r2SCAN+rVV10 gives a surface Ta atom (bonded to 5 N, and to I of the adsorbate; 0.5 Å below the adsorbate-free surface's top heavy atom; one of 4 alike) beside intact adsorbed HfI4 on clean c-TaN(100) with a distorted structure (coverage 0.65 per nm²) (remark: the thin slab distorts; the surface is metastable, as it has a lower form) a shortest Ta-N bond distance of 2.21 Å, a Ta-N bond length (max) of 2.30 Å and a d(Ta–I_ads) of 2.88 Å.